DFT results

- triclinic Na₃Li₁₂MgV₁₅SiO₄₈ (P1): r²SCAN theoretical band gap 2.95 eV